DFT results

RbO4Br (Pnma) was studied in r2SCAN (remark: doubtful), where its hole eff. mass (directional harmonic avg.) equals 5.341 m₀.
Substitutional cadmium on the copper site in CuAg₃F₈ (R3̄m) (1 in 4) was studied in PBEsol (remark: doubtful), where its substitution energy E_sub equals -1.31 eV.
A neutral fluorine vacancy defect (next to 2 Li and 1 Mn) in MnLi₂F₅ (C2/c) (32-atom cell) was studied in PBEsol, where its net spin magnetisation per cell equals 0.998 μB and its maximum local spin moment equals 4.071 μB.
AlGa₂P₂Sb (Cm) was studied in HSE06, where its smallest interatomic separation equals 2.369 Å.
A neutral As-on-Nb antisite (site 5 of 5) in TaNb5As2P4 (P1) (48-atom cell, from the pure elements) was studied in rev-vdW-DF2 (remark: doubtful: it includes the strain energy of another functional's geometry), where its defect formation enthalpy ΔH_f equals 4.12 eV.
Within PET-OMat-S+D3(BJ) (machine-learned potential), a neutral selenium vacancy defect in InYSe₃ (R3c) (30-atom cell, from the pure elements) is found to have a defect formation enthalpy ΔH_f of 1.97 eV.
dhcp FeH(112̄0) surface (P6₃/mmc) (5.2 Å film) was studied in r2SCAN, where its surface formation energy equals 1.58 J/m^2.
CuAg₉(110) surface (P4/m) (18.0 Å film) was studied in SCAN+rVV10 (remark: doubtful: it includes the strain energy of another functional's geometry), where its surface formation energy equals 1.41 J/m^2.
Within TM, AlYMgGe₂ (P3m1) is found to have an electronic density of states near the Fermi level (within about 0.4 eV) of 0.170 states/eV per atom.
CrTa₅ (Cmmm) was studied in optPBE-vdW, where its electronic density of states near the Fermi level (within about 0.4 eV) equals 1.185 states/eV per atom.
Within HSE06, substitutional bismuth on the scandium site (4-fold site) in Co₂Sc₅Te (Fmmm) (1 in 20) is found to have an electronic density of states near the Fermi level (within about 0.4 eV) of 0.557 states/eV per atom.
Within HLE16, VCdO₃ (Pnma) is found to have a maximum local spin moment of 1.312 μB.